DFT results

Compound & Symmetry & System & Theory & Remark & Result \\
\hline
formation of Ni(SiH$_{3}$)$_{2}$(PF$_{3}$)$_{3}$ from Ni(PF$_{3}$)$_{3}$ and Si$_{2}$H$_{6}$ by gas-phase oxidative addition & - & - & ωB97M-V//ωB97X-D3(BJ) & this method missed its lab check on transition metals' reaction enthalpies & reaction enthalpy at 298 K -73.3 kJ/mol; Gibbs energy of reaction at 100 °C and 1 bar 4.6 kJ/mol; Gibbs energy of reaction at 200 °C and 1 bar 25.1 kJ/mol; Gibbs energy of reaction at 300 °C and 1 bar 45.5 kJ/mol; Gibbs energy of reaction at 400 °C and 1 bar 65.6 kJ/mol \\
unpassivated Si(111)-2×2 surface with silicon adatoms & - & neutral Ge atom on Si's site, 1.54 nm² cell & rev-vdW-DF2//r²SCAN+rVV10 & r2SCAN+rVV10 missed its lab check & segregation energy from the sixth atomic layer to an adatom's place (negative if favourable) -0.41 eV; segregation energy from the sixth atomic layer to the top atomic layer (a site that bears an adatom) (negative if favourable) -0.17 eV; segregation energy from the sixth atomic layer to the top atomic layer (a threefold site) (negative if favourable) -0.35 eV; segregation energy from the sixth atomic layer to the second atomic layer (negative if favourable) -0.06 eV; segregation energy from the sixth atomic layer to the third atomic layer (negative if favourable) -0.03 eV \\
zinc-blende GaAs & - & Fe$_\text{i}$ defect & r²SCAN with HSE06 band edges & a lower state may be missing; such peaks were too low in GaN & emission peak if radiative (hole capture at charge 0) 0.85 eV \\
amorphous In-Ga-Zn oxide (In:Ga:Zn = 2:1:1) & - & Ga atom (bonded to 5 O; 3.93 Å from the defect) at an O vacancy (charge +2; the missing O was bonded to 3 In and 1 Zn; nearest metals In at 2.2 Å, In at 2.2 Å, In at 2.4 Å, Zn at 2.9 Å and In at 3.6 Å) & r²SCAN & not checked against measurements; a learned potential made the glass; includes a lasting rearrangement of the glass; without the cell's charged background, about 0.2 eV higher per unit of positive charge; with the core hole its sign may differ & initial-state Ga 1s binding-energy shift (relative to its element's mean in the defect-free film) 0.19 eV; initial-state Ga 1s binding-energy shift (relative to the same atom without the defect) -0.03 eV \\
OH-terminated amorphous InGaZnO$_{4}$ (6.9 OH nm⁻²) & - & C atom (in C6H15O3Si; bonded to 2 H, O and C; C-O 1.44 Å, C-C 1.52 Å) of the adsorbed product of the step O-H* + Si(OEt)4 → O-Si(OEt)3* + EtOH, coverage 0.86 per nm² & HSE06 ΔSCF on r²SCAN+rVV10 geometries & its lab check passed, but had no case like this; one small patch, and a learned potential made the glass; the surface is metastable, as it has a lower form; the product may have lower forms & core-level C 1s binding energy (from the vacuum level of the adsorbate-free surface, calibrated to one measured line) 291.17 eV \\
Al$_{3}$NiY & Pnma & r2SCAN structure, axes b < a < c & r²SCAN + SOC + Boltzmann transport with a constant mean free path & the same calculation in r2SCAN missed its lab check; a component's sign depends on the scattering that is assumed; so anisotropic that a polycrystal's value can lie far from the mean & ordinary weak-field Hall coefficient at 295 K (negative if electron-like) (field along a) 2.63 ×10⁻¹⁰ m³/C; ordinary weak-field Hall coefficient at 295 K (negative if electron-like) (field along b) 6.49 ×10⁻¹⁰ m³/C; ordinary weak-field Hall coefficient at 295 K (negative if electron-like) (field along c) -0.483 ×10⁻¹⁰ m³/C; ordinary weak-field Hall coefficient at 295 K (negative if electron-like) (averaged over directions) 2.88 ×10⁻¹⁰ m³/C \\
heavily hafnium-doped ZnO (P63mc, 2.78% of the zinc replaced, 1.2×10²¹ dopant atoms/cm³) & - & periodic array of neutral dopants, at the undoped r2SCAN lattice, no spin-orbit coupling & TASK on r²SCAN geometries & the same calculation in HSE06 missed its lab check & Fermi level above the valence band edge 3.530 eV; rise of the absorption edge 1.682 eV; optical effective mass of the electrons 0.548 m_e; unscreened plasma energy 2.43 eV \\
CHC(O)O(ads) → CC(O)O(ads) + H(ads) on the Mo(321) surface & - & - & harmonic transition-state theory on optB88-vdW//rev-vdW-DF2 & the same calculation in rev-vdW-DF2 missed its lab check on barriers & log10 of the forward rate constant in s⁻¹ (200 °C) 9.6; log10 of the forward rate constant in s⁻¹ (300 °C) 10.3; log10 of the forward rate constant in s⁻¹ (400 °C) 10.8; log10 of the backward rate constant in s⁻¹ (300 °C, per site at unit coverages) 4.4 \\
the gas-phase dissociative ionization e⁻ + IrCl2(NH2) → IrCl2 + NH2⁺ + 2 e⁻ & - & - & PBE0-D3(BJ)//ωB97X-D3(BJ) & not checked against measurements & thermochemical threshold energy at 0 K 13.79 eV \\
dissociation of adsorbed SiF into adsorbed F and Si on Ir(211) & - & - & rev-vdW-DF2 & - & F-Si distance in the transition state (breaking bond) 2.41 Å; magnitude of the transition state's imaginary frequency (rigid slab) 146 cm-1; net Bader charge on the adsorbate in the transition state 0.33 e; zero-point correction to the forward barrier -0.04 eV \\
gaseous InCl2(OSiH3) & - & name: dichloro(siloxo)indium & CCSD(T)//ωB97X-D3(BJ) & not checked against measurements; the ion is at best metastable & adiabatic ionization energy 10.11 eV \\
pristine W(110) & - & O atom (in C4H10AlO; bonded to C and Al, and to W of the surface) of reacted AlMe2(OiPr) (split into C4H10AlO (on W) and CH3 (on W)), coverage 0.88 per nm² & RPBE ΔSCF on r²SCAN+rVV10 geometries & its lab check passed, but had no case like this; other products may be lower & core-level O 1s binding energy (from the Fermi level, calibrated to one measured line) 531.59 eV \\
hydroxylated m-HfO$_{2}$($\bar{1}$11) with terminal and bridging OH coverages of 2.3 and 2.3 nm⁻² & - & O atom (in C9H21HfO3; bonded to C and Hf, and to Hf of the surface; one of 2 alike) of the adsorbed product of the step O-H* + Hf(OiPr)4 → O-Hf(OiPr)3* + iPrOH, coverage 0.76 per nm² & PBEsol ΔSCF on r²SCAN+rVV10 geometries & not checked against measurements; the product may have lower forms & core-level O 1s binding-energy shift (relative to O bonded to C and Hf in gaseous Hf(OiPr)4) 0.18 eV \\
dipolar dissociation (DD) channel e⁻ + NbFCl → Cl⁻ + [NbF]⁺ + e⁻ (gas phase) & - & - & ωB97M-V//ωB97X-D3(BJ) & not checked against measurements & thermochemical threshold energy at 0 K 8.71 eV \\
an adlayer of acac on Co/Si-terminated CoSi2(110) & - & 1.62 nm² cell, acac: acetylacetonate & optB88-vdW//rev-vdW-DF2 & not checked against measurements; the surface itself rearranges & mean formation energy per adsorbate (4.9 per nm², against CH4(g), H2O(g) and H2(g)) 4.78 eV \\
Si dangling-bond defect (one Ge, one O and one Si neighbor) after Cl addition near the boundary between HfO$_{2}$/SiO$_{2}$ and Si$_{0.5}$Ge$_{0.5}$(001) strained to the Si lattice parameter & - & 0.6 Å into the Si0.5Ge0.5 from interface 1, the upper (001) face of Si0.5Ge0.5 against SiO2 & HSE & one site in one model; the site was built around H, so may be tight; a lower structure may be missing; not checked against measurements & binding energy (positive if bound) relative to a free Cl atom (charge 0 before and after) 3.80 eV; binding energy (positive if bound) relative to a free Cl atom (Fermi level at the VBM of Si0.5Ge0.5) 3.80 eV; binding energy (positive if bound) relative to a free Cl atom (Fermi level at mid-gap of Si0.5Ge0.5) 3.80 eV; binding energy (positive if bound) relative to a free Cl atom (Fermi level at the CBM of Si0.5Ge0.5) 3.80 eV \\
Ti(NH$_{3}$)Br$_{4}$(ads) → TiBr$_{4}$(ads) + NH$_{3}$(ads) on mixed-terminated (N/Ti) TiN(100) & - & - & r²SCAN+rVV10//rev-vdW-DF2 & the same calculation in rev-vdW-DF2 missed its lab check; only an estimate, as no saddle converged & activation barrier from the adsorbed reactant 0.97 eV \\
SiClN(C(CH$_{3}$)(NCH$_{3}$))(CH$_{3}$) on Co/Si-terminated CoSi(100) & - & - & RPBE//rev-vdW-DF2 & the same calculation in rev-vdW-DF2 missed its lab check & formation energy (against CH4(g), NH3(g), SiH4(g), HCl(g) and H2(g)) 3.95 eV \\
gaseous IrFCl2⁺ & - & doublet, cation of: dichlorofluoroiridium & r²SCAN-D4//ωB97X-D3(BJ) & a ground state's spin is unsure & electronic energy of the quartet relative to the doublet -0.03 eV \\
a free-standing (100) film of 5 cation layers cut from θ (C2/m) Al2O3 & - & indexed on a 11.8 × 2.9 × 5.6 Å cell, bare & one-shot HSE06 on r²SCAN+rVV10 orbitals and geometries & not checked against measurements; the k-mesh can miss a band edge & electron affinity (from the bulk band edge, face with the higher vacuum level) 3.93 eV; electron affinity (from the bulk band edge, face with the lower vacuum level) 1.31 eV \\
interstitial oxygen just below the silicon-terminated (111) surface of C54-phase TiSi$_{2}$ & - & axes a < b < c, 1.5 O atoms/nm², most stable site 2.15 to 4.3 Å deep & rev-vdW-DF2 & the clean surface is partly reconstructed & largest displacement of a host atom 0.40 Å; strain energy of the host lattice 0.97 eV \\
EtOH adsorbed on Si(111), with one H on each top Si atom & - & coverage 0.87 per nm², intact & HSE06-D3//r²SCAN+rVV10 & not checked against measurements & adsorption energy (negative if bound) -0.24 eV \\
carbon at the coincidence interface of iridium (111) with silicon-terminated 3C-SiC(111) & - & one solute atom per 0.77 nm², matched at 4:3 surface cells, rotated by 30°, SiC strained by 1.9% and 1.9% & r²SCAN & this method missed its lab check; an idealized interface, with no sites tried inside the SiC; the conductor would break within itself first & Rice-Wang change in the work of separation per solute atom (negative if embrittling) (solute on the Ir fracture surface) -1.50 eV; change in the work of separation per area (solute on the Ir fracture surface) -0.31 J/m² \\
F on O's site in a stack of monoclinic ZrO2(010) between TiN(001) electrodes with 5.5 more O per nm² & - & 10.0 Å from the electrode's outer plane at interface 1, in the monoclinic ZrO2, at a site bonded to 3 Zr, 9.2×10¹³ per cm² & r²SCAN & one site in one model; not checked against measurements & formation energy at the electrode's Fermi level (against F2 molecules and O2 molecules) -0.24 eV \\